Computed values

crystal & case & method & remark & adsorbate's gain of Bader electrons with the core hole (which overstates the charge transfer) \\
\hline
hydroxylated anatase TiO2(001), with 4.7 terminal OH per nm² & Ti atom (in Cl3Ti; bonded to 3 Cl, and to 2 O of the surface) of the adsorbed product of the step O-H* + TiCl4 → O-TiCl3* + HCl, coverage 0.78 per nm² & r2SCAN on r2SCAN+rVV10 geometries & the real surface's full reconstruction is left out; the product may have lower forms & 0.59 \\
bare Mo(110) & C atom (bonded to 2 H and 2 C) of intact adsorbed (2,4-dimethylpentadienyl)(ethylcyclopentadienyl)ruthenium, coverage 0.89 per nm² & r2SCAN on r2SCAN+rVV10 geometries & partly dissociated, with a bond stretched by over 18% & 0.63 \\